Q: What does r2SCAN+rVV10 give for ZrS3 on GeH (remark: unreliable, as it has next to no gap)?
A: The E_bind is 9.79 meV Å⁻², the vdW gap width is 2.593 angstrom and the interface dipole energy is 0.005 eV.